PBE0-D3(BJ)//ωB97X-D3(BJ) run on gas-phase dissociative ionization e⁻ + Hf(MeCp)2 → Hf(MeCp)⁺ + MeCp + 2 e⁻ (remark: not checked against measurements; a ground state's spin is unsure) finished: thermochemical threshold energy at 0 K = 10.35 eV
r2SCAN+rVV10 run on rock-salt MgO with 1 Be for Mg in 16 formula units, (111) film at -1% biaxial strain, space group Cm (remark: not checked against measurements) finished: strain energy relative to the stress-free cell = 2.9 meV per formula unit, mean in-plane stress (positive if tensile) = -3.2 GPa
binary-encounter-Bethe (BEB) theory on Hartree-Fock orbitals with an ωB97M-V threshold run on gaseous GaCl2(OiPr), name: dichloro(isopropoxo)gallium (remark: not checked against measurements) finished: peak total electron-impact ionization cross section = 17.4 Å², electron energy at the peak of the ionization cross section = 79 eV
r2SCAN+rVV10 run on amorphous WO3, OH coverage 4.1 nm⁻² (native WOx model), reaction O-H* + MoCl5 → O-MoCl4* + HCl at a full inhibitor layer of (dimethylamino)trimethylsilane (bound by SiMe3(NMe2) + H* → SiC3H9* + C2H7N; 2.7 per nm²), less one molecule per cell,, 1.46 nm² supercell (remark: not checked against measurements; a product has no bond to the surface, and might desorb; a surface atom is drawn up, over an unknown barrier; may be too low, as electrons probably enter the slab's coarsely sampled conduction band; one patch of a glass that a learned potential made) finished: reaction energy (from the separated reactants to the adsorbed products) = -0.37 eV, reaction energy (from the separated reactants to the separated products) = 0.02 eV
rev-vdW-DF2 on r2SCAN+rVV10 geometries run on one Al atom on free-standing monolayer h-BN with a single B vacancy, at 2% biaxial tension (remark: the same calculation in r2SCAN+rVV10 missed its lab check; the saddle is unconfirmed) finished: energy relative to the free atom (at the transition state for passing through) = -11.04 eV, energy relative to an adatom on the pristine sheet (at the transition state for passing through) = -10.70 eV
r2SCAN+rVV10//rev-vdW-DF2 run on the reaction 3 Ir(EtCp)(cod)(g) + 5 SiH3N(CH3)2(g) → Ir3Si5(s) + 3 cyclo[C(CHCH3)CHCHCHCH](g) + 3 CHCCCH(g) + 17/2 C2H2(g) + 5 HCN(g) + 28 H2(g), cod: 1,5-cyclooctadiene (remark: this method missed its lab check, putting depositions too far uphill) finished: electronic reaction energy = 49.63 eV, reaction free energy with each gas at 1 bar (200 °C) = 16.44 eV, reaction free energy with each gas at 1 bar (300 °C) = 10.81 eV, reaction free energy with each gas at 1 bar (400 °C) = 5.11 eV
LAK on r2SCAN geometries run on amorphous 1:1:2 indium-gallium-zinc oxide, O atom (bonded to 1 In and 3 Zn; 3.17 Å from the defect) at interstitial H (charge -1; as a hydroxyl; nearest metals Zn at 2.4 Å, Zn at 2.5 Å, Zn at 2.6 Å, In at 2.8 Å and Zn at 3.1 Å) (remark: such values missed their lab check; a learned potential made the glass; it may ionize in a larger cell; metals trap two of the electrons, and in HSE06 such forms are almost never as stable as charge +1) finished: quadrupole coupling C_Q of ¹⁷O = -2.18 MHz
r2SCAN ΔSCF on HSE06 geometries run on a-HfO2-coated a-Al2O3, Al atom (bonded to 4 O at 1.71 to 1.72 Å; 2.2 Å from the defect's centre; 1.5 Å into the amorphous Al2O3 from the interface) at an O vacancy (charge +2; 1.9 Å into the amorphous Al2O3 from the interface) in a stack (remark: atoms' shifts narrowly missed their lab check; one small model of the interface; includes a wider rearrangement of the stack; the frozen core made Al's shifts 12% off in test molecules) finished: core-level Al 2p binding-energy shift (relative to the mean line inside the amorphous Al2O3 without the defect) = -0.10 eV